Simulation summary

compound; symmetry; system; theory; remark; net spin moment [Bohr magnetons per atom]
UWB4; Cmmm; -; HSE06 hybrid DFT; doubtful; 0.28
(10-10)-oriented γ-MnSe surface; -; film thickness 10.8 Å; r2SCAN meta-GGA; not the ground state; 2.50
Co4Pd3; Immm; -; DFT-LDA; -; 1.10
(001)-oriented LiMnF4 surface; P2_1/c; film thickness 13.1 Å; DFT (PBEsol); -; 0.67
MnCo3Ga4; P4/mmm; -; HSE06 hybrid DFT; -; 0.66
(010)-oriented Co2Pt4CuAl surface; Cm; film thickness 6.8 Å; DFT (PBEsol); -; 0.53
PdNi4; -; (100) slab, around 7 Å thick, {211} surface in the parent cubic setting, substitutional Fe on the outermost Ni sites; WC; -; 1.07
(110)-oriented Zr3Mn2Zn surface; P4/mmm; film thickness 6.8 Å; DFT (PBEsol); -; 0.47
Fe2Co; -; (001) slab, around 12 Å thick, {110} surface in the parent cubic setting, substitutional Ru on the outermost Fe sites; vdW-DF-C09; -; 1.41
FeCoPd2As2; P-4m2; -; OFR2; doubtful; 0.16
(101)-oriented WFe5Al4 surface; P4/mmm; film thickness 5.6 Å; HSE06 hybrid DFT; -; 0.81
(010)-oriented Hf2Co4Ga3 surface; C2/m; film thickness 8.6 Å; HSE06 hybrid DFT; -; 0.56